monoclinic Ta4W3Mo4 (space group C2/m), neutral tungsten vacancy (next to 3 Mo, 3 Ta and 2 W), 44-atom supercell by rev-vdW-DF2 -> density of states within about 0.4 eV of the Fermi level 0.636 states/eV per atom
triclinic Mn2TiSe4 (space group P-1) by MS-PBEl -> magnetic moment 1.43 μB/atom
rhombohedral Hg2SiGeO6 (space group R-3) by HSE06 -> volume 10.1 Å³/atom
cubic LaIrGe(001) (space group P213), slab thickness = 9.7 Å by HSE06 (remark: doubtful: it includes the strain energy of another functional's geometry) -> surface energy 1.34 J/m2
monoclinic ThSe2Cl2 (space group C2/m), two-dimensional crystal, 2 ML by rVV10 -> electron affinity 4.73 eV
orthorhombic Ti3Nb3C2 (space group Pmm2) by MS0 (remark: doubtful: it includes the strain energy of another functional's geometry) -> formation energy -0.35 eV/atom
HfZrCN (space group P3m1) by HSE06 -> density of states within about 0.4 eV of the Fermi level 0.189 states/eV per atom
trigonal Ba4Ir2O9 (space group P-3m1) by v2-sregTM -> magnetic moment 0.27 μB/atom